Calculated properties

amorphous SiO2 with 4.1 OH per nm², band of the skeletal bend at CH bonded to two C and Hf (mixed with the skeletal bend at Hf bonded to five C and three O; bend of CH bonded to two C and Hf; 2 modes per cell) at the reacting site after the step O-H* + (O)2Hf(C5H5)(NMe2)* → (O)3Hf(C5H5)* + HNMe2 (earlier: HfCp(NMe2)3 binds at O-H and loses NMe2 as HNMe2, then the grafted group loses NMe2 as HNMe2 to another O-H), 1.5 nm² cell / rev-vdW-DF2 (remark: not checked against measurements; one small patch, and a learned potential made the glass; the product may have lower forms) / infrared intensity (per cell, field normal to the surface) 1.1 km/mol